According to r²SCAN+rVV10, ReO2F3(100) surface (P2_1/c) (terminated by F over O, from the bulk band edges) has an ionization energy of 9.5 eV.

According to r²SCAN, BaMn3(PO4)3(011) surface (Imma) (terminated by half a plane of MnO4 over 2 Mn, from the bulk band edges) has an ionization energy of 5.6 eV.

At the HSE level, La3CuSnS7(11-20) surface (P6_3) (terminated by La over La and 2 S, from the bulk band edges) shows an ionization energy of 4.4 eV.

According to HSE, the (001) surface of Cs4PbO3 (P21) (ending in Cs over 2 Cs, from the bulk band edges) (remark: The ionisation energy lies outside the usual range, so it may be wrong) has an ionization energy of 2.0 eV.